{"formula": "N2O2S2Se", "sg": "#15", "xc": "r²SCAN+D3(BJ)", "lattice constant a [Å]": 16.19, "unit cell dimension b [Å]": 4.450, "cell length c [Å]": 6.946, "density ρ [g/cm^3]": 2.722, "mean NN distance [Å]": 1.536, "β (conventional cell) [°]": 97.93}
{"formula": "Co4FeGa3", "sg": "#123", "xc": "PBEsol", "lattice constant a [Å]": 2.836, "cell length c [Å]": 11.31, "density ρ [g/cm^3]": 9.140, "mean NN distance [Å]": 2.446}
{"formula": "Al6As5Sb", "sg": "#156", "xc": "r2SCAN", "lattice constant a [Å]": 4.072, "cell length c [Å]": 19.98, "density ρ [g/cm^3]": 3.809, "mean NN distance [Å]": 2.471, "shortest Al–neighbor distance in the first coordination shell [Å]": 2.455, "maximum distance from Al to its first-shell neighbors [Å]": 2.658}
{"formula": "Li6YLuAs4", "sg": "C2/m", "xc": "r2SCAN", "lattice constant a [Å]": 15.29, "unit cell dimension b [Å]": 4.202, "cell length c [Å]": 7.273, "density ρ [g/cm^3]": 4.888, "mean NN distance [Å]": 2.601, "β (conventional cell) [°]": 118.4}